With HSE06 on r2SCAN geometries, we obtain for an O atom (bonded to 1 In, 1 Ga and 1 Zn; 2.75 Å from the defect) at an O vacancy holding one H (charge +1; as H on metal; the missing O was bonded to 3 In and 1 Zn; nearest metals Zn at 1.9 Å, In at 2.0 Å, In at 2.4 Å, In at 2.4 Å and Ga at 3.5 Å) in InGaZnO4 with an amorphous structure (remark: such values missed their lab check; a learned potential made the glass) a C_Q(¹⁷O) of 4.48 MHz.

Calculations on an O atom (bonded to 2 Ga and 2 Zn; 3.51 Å from the defect) at an O vacancy holding one H (charge +1; as H on metal; the missing O was bonded to 1 Ga and 2 Zn; nearest metals Ga at 1.9 Å, Zn at 2.0 Å, Zn at 2.3 Å, In at 3.0 Å and Ga at 3.4 Å) in amorphous mixed oxide of indium, gallium and zinc in the atomic proportions 5:1:3 with r²SCAN (remark: such values missed their lab check; a learned potential made the glass) yield a C_Q(¹⁷O) of 3.19 MHz and a quadrupole asymmetry parameter η of 0.82.

With r²SCAN, we obtain for an O atom (bonded to 3 In and 1 Zn; 3.29 Å from the defect) at interstitial H (charge -1; as a hydroxyl; nearest metals Ga at 2.4 Å, In at 2.6 Å, In at 2.6 Å, In at 2.6 Å and In at 2.9 Å) in amorphous mixed oxide of indium, gallium and zinc in the atomic proportions 2:2:1 (remark: such values missed their lab check; a learned potential made the glass; it may ionize in a larger cell; metals trap two of the electrons, and in HSE06 such forms are almost never as stable as charge +1) a C_Q(¹⁷O) of 2.46 MHz and a quadrupole asymmetry parameter η of 0.89.

Calculations on an O atom (bonded to 2 In, 1 Ga and 1 Zn; 3.46 Å from the defect) at an O vacancy holding one H (charge +1; as H on metal; the missing O was bonded to 2 In and 2 Zn; nearest metals Zn at 2.0 Å, In at 2.2 Å, In at 2.2 Å, Zn at 2.5 Å and Zn at 3.5 Å) in amorphous mixed oxide of indium, gallium and zinc in the atomic proportions 2:1:1 with HSE06 on r2SCAN geometries (remark: such values missed their lab check; a learned potential made the glass) yield a C_Q(¹⁷O) of -3.61 MHz.

With LAK on r2SCAN geometries, we obtain for an O atom (bonded to 3 Ga at 1.85 to 1.99 Å) in amorphous GaZnO_x (Ga/Zn = 5/1) (defect-free quenched configuration #2) (remark: such values missed their lab check; a learned potential made the glass) a C_Q(¹⁷O) of 4.79 MHz.

With LAK on r2SCAN geometries, we obtain for an O atom (bonded to 3 In and 1 Ga at 2.16 to 2.24 Å) in amorphous In-Ga-Zn oxide (In:Ga:Zn = 3:1:2) (defect-free, quenched sample 4) (remark: such values missed their lab check; a learned potential made the glass) a C_Q(¹⁷O) of 3.76 MHz.

With LAK on r2SCAN geometries, we obtain for an O atom (bonded to 1 In, 1 Ga and 1 Zn; 3.23 Å from the defect) at interstitial H (charge -1; as a hydroxyl; nearest metals Zn at 2.4 Å, In at 2.7 Å, Ga at 2.7 Å, Zn at 2.7 Å and In at 2.8 Å) in amorphous mixed oxide of indium, gallium and zinc in the atomic proportions 1:3:2 (remark: such values missed their lab check; a learned potential made the glass; metals trap two of the electrons, and in HSE06 such forms are almost never as stable as charge +1; includes a lasting rearrangement of the glass) a C_Q(¹⁷O) of 3.75 MHz.

Calculations on an O atom (bonded to 2 Ga and 1 Zn; 3.18 Å from the defect) at an O vacancy (charge 0; the missing O was bonded to 2 Ga and 2 Zn; nearest metals Ga at 1.4 Å, Ga at 1.6 Å, Zn at 2.3 Å, Zn at 2.8 Å and Zn at 2.9 Å) in amorphous GaZnO_x (Ga/Zn = 1/1) with HSE06 on r2SCAN geometries (remark: such values missed their lab check; a learned potential made the glass) yield a C_Q(¹⁷O) of 5.15 MHz.

With LAK on r2SCAN geometries, we obtain for an O atom (bonded to 2 In and 2 Ga; 3.92 Å from the defect) at interstitial H (charge -1; as a hydroxyl; nearest metals Ga at 2.4 Å, In at 2.5 Å, In at 2.8 Å, Ga at 2.9 Å and Ga at 3.0 Å) in amorphous InGaO_x (In/Ga = 1/2) (remark: such values missed their lab check; a learned potential made the glass; it may ionize in a larger cell; metals trap two of the electrons, and in HSE06 such forms are almost never as stable as charge +1) a C_Q(¹⁷O) of -2.84 MHz.

With r²SCAN, we obtain for an O atom (bonded to 2 In and 1 Zn; to 3 In and 1 Zn without the defect; 3.85 Å from the defect) at an O vacancy holding two H (charge 0; as two H on metals; the missing O was bonded to 4 In and 1 Zn; nearest metals Zn at 1.7 Å, In at 2.4 Å, In at 2.6 Å, In at 2.7 Å and In at 2.7 Å) in amorphous InZnO_x (In/Zn = 5/1) (remark: such values missed their lab check; a learned potential made the glass) a C_Q(¹⁷O) of 4.46 MHz and a quadrupole asymmetry parameter η of 0.53.

With r²SCAN, we obtain for an O atom (bonded to 2 In and 1 Ga; 3.07 Å from the defect) at interstitial H (charge -1; as H on metal; nearest metals In at 1.8 Å, Ga at 2.7 Å, In at 2.8 Å, Ga at 2.9 Å and Ga at 3.1 Å) in amorphous InGaO_x (In/Ga = 1/1) (remark: such values missed their lab check; a learned potential made the glass; usually not the lowest form at this charge) a C_Q(¹⁷O) of 5.42 MHz and a quadrupole asymmetry parameter η of 0.30.

With HSE06 on r2SCAN geometries, we obtain for an O atom (neighbours Ga at 1.87 Å (which has 4 O), Zn at 2.07 Å (5 O), Zn at 2.10 Å (4 O), In at 2.36 Å (5 O); 3.22 Å from the defect) at an O vacancy holding two H (charge 0; as two H on metals; the missing O was bonded to 3 In and 1 Ga; nearest metals Ga at 1.9 Å, In at 2.3 Å, In at 2.6 Å, In at 2.6 Å and Ga at 3.3 Å) in amorphous mixed oxide of indium, gallium and zinc in the atomic proportions 2:1:2 (remark: such values missed their lab check; a learned potential made the glass) a C_Q(¹⁷O) of 3.61 MHz and a quadrupole asymmetry parameter η of 0.51.